| formula | symmetry | system | method | result |
|---|---|---|---|---|
| Mo$_{3}$Cr$_{4}$(110) slab | #139 | 10.5 Å thick film | r²SCAN | mean distance to the nearest neighbour 2.449 Å; distance between the film's outermost nuclei 8.554 Å; shortest distance between two atoms 2.334 Å |
| TiIrP | P-62m | (10-10) surface, 10.7 Å film | r²SCAN | mean distance to the nearest neighbour 2.398 Å; distance between the film's outermost nuclei 9.487 Å; shortest distance between two atoms 2.304 Å |
| BaLaAu$_{4}$(100) slab | #119 | 8.4 Å thick film | r²SCAN | mean distance to the nearest neighbour 2.887 Å; distance between the film's outermost nuclei 7.130 Å; shortest distance between two atoms 2.684 Å |
| CoPtSi(110) slab | #216 | 3.9 Å thick film | PBEsol | mean distance to the nearest neighbour 2.356 Å; distance between the film's outermost nuclei 2.061 Å; shortest distance between two atoms 2.348 Å |
| Au$_{2}$Ag$_{3}$(010) slab | #43 | 10.5 Å thick film | r²SCAN | mean distance to the nearest neighbour 2.816 Å; distance between the film's outermost nuclei 9.354 Å; shortest distance between two atoms 2.754 Å |
| InBiTe(010) slab | #62 | 6.7 Å thick film | r²SCAN | mean distance to the nearest neighbour 2.970 Å; distance between the film's outermost nuclei 4.515 Å; shortest distance between two atoms 2.841 Å |
| Sb$_{6}$S$_{3}$Se$_{2}$Te$_{4}$ | #8 | two-dimensional (2D) nanosheet, 2 monolayers | HSE06+D3 | mean distance to the nearest neighbour 2.796 Å; height between the outermost atoms 17.41 Å; mean spacing of the layers 10.06 Å |
| Hf$_{2}$TaSe$_{6}$ | #12 | two-dimensional (2D) nanosheet, 1 monolayer | r2SCAN+D3(BJ) | mean distance to the nearest neighbour 2.627 Å; height between the outermost atoms 3.196 Å; lattice constant a 3.659 Å; lattice constant b 19.06 Å |
| ZrPd2Sb | P63/mmc | (10-10) surface, 3.8 Å film | r²SCAN | mean distance to the nearest neighbour 2.719 Å; distance between the film's outermost nuclei 3.314 Å; shortest distance between two atoms 2.699 Å |
| CeSi(010) slab | #62 | 3.8 Å thick film | PBEsol | mean distance to the nearest neighbour 2.656 Å; distance between the film's outermost nuclei 2.017 Å; shortest distance between two atoms 2.360 Å |
| Hf$_{2}$MoRu(110) slab | #123 | 11.4 Å thick film | r²SCAN | mean distance to the nearest neighbour 2.767 Å; distance between the film's outermost nuclei 9.226 Å; shortest distance between two atoms 2.702 Å |
| KInS | Cmcm | (001) surface, 15.0 Å film | r²SCAN | mean distance to the nearest neighbour 2.775 Å; distance between the film's outermost nuclei 12.44 Å; shortest distance between two atoms 2.598 Å |